r²SCAN run on zircon ScVO4, lead replacing scandium (Pb_{Sc}), 25% Pb-doped finished: lattice constant a = 6.880 Å, lattice constant c = 6.205 Å, avg. dopant–NN distance (8 neighbors) = 2.363 Å, change in average atomic volume = 4.450 %
r²SCAN run on VPd7 (I4/mmm, no. 139), (100) face, t_film = 9.7 Å (remark: doubtful) finished: work function φ = 4.82 eV
PET-MAD-S 1.6 (machine-learned potential) run on MgNi2Si2 (I4/mmm, no. 139), germanium replacing silicon (Ge_{Si}), substituted fraction x = 1/10 finished: substitution energy E_sub = 0.45 eV
PET-OMat-S (machine-learned potential) run on FeCoPt2 (Cmmm, no. 65), ruthenium replacing iron (Ru_{Fe}), substituted fraction x = 1/8 finished: substitution energy E_sub = 0.93 eV